First-principles data

At the DFT (r2SCAN) level, Cs2CaTa6Cl18 (R-3) shows a second-order elastic constant C11 of 38.0 GPa, a second-order elastic constant C12 of 10.3 GPa, a second-order elastic constant C13 of 15.8 GPa, a second-order elastic constant C33 of 49.4 GPa, a second-order elastic constant C44 of 16.8 GPa and a second-order elastic constant C14 of -2.2 GPa. At the DFT (r2SCAN) level, orthorhombic AlGeHf (Cmcm, no. 63) shows a second-order elastic constant C11 of 205 GPa, a second-order elastic constant C12 of 64.8 GPa, a second-order elastic constant C13 of 130 GPa, a second-order elastic constant C22 of 146 GPa, a second-order elastic constant C23 of 63.9 GPa and a second-order elastic constant C33 of 208 GPa. According to DFT (r2SCAN), Ba4Sr2Au (C2/m) has a second-order elastic constant C11 of 20.3 GPa, a second-order elastic constant C12 of 4.2 GPa, a second-order elastic constant C13 of 10.4 GPa, a second-order elastic constant C22 of 21.1 GPa, a second-order elastic constant C23 of 8.2 GPa and a second-order elastic constant C33 of 11.2 GPa. According to r2SCAN+rVV10, triclinic Bi2Br7Rb (P-1, no. 2) has a second-order elastic constant C45 of -0.4 GPa, a second-order elastic constant C46 of -1.3 GPa and a second-order elastic constant C56 of 2.1 GPa. At the DFT (r2SCAN) level, monoclinic BaIn2La3 (Pm, no. 6) shows a second-order elastic constant C44 of 16.8 GPa, a second-order elastic constant C55 of 19.8 GPa, a second-order elastic constant C66 of 20.2 GPa, a second-order elastic constant C15 of 0.3 GPa, a second-order elastic constant C25 of 0.2 GPa and a second-order elastic constant C35 of 2.4 GPa. At the DFT (r2SCAN) level, CaGaO(BO3) (Ccc2) shows a second-order elastic constant C11 of 107 GPa, a second-order elastic constant C12 of 80.1 GPa, a second-order elastic constant C13 of 59.8 GPa, a second-order elastic constant C22 of 124 GPa, a second-order elastic constant C23 of 56.3 GPa and a second-order elastic constant C33 of 178 GPa. At the DFT (r2SCAN) level, orthorhombic GaY3Zn (Cmcm, no. 63) shows a second-order elastic constant C44 of 53.5 GPa, a second-order elastic constant C55 of 31.9 GPa and a second-order elastic constant C66 of 53.0 GPa. According to r2SCAN+U, alpha-F6Li3V has a second-order elastic constant C11 of 84.8 GPa, a second-order elastic constant C12 of 41.6 GPa, a second-order elastic constant C13 of 33.5 GPa, a second-order elastic constant C22 of 102 GPa, a second-order elastic constant C23 of 56.9 GPa and a second-order elastic constant C33 of 111 GPa.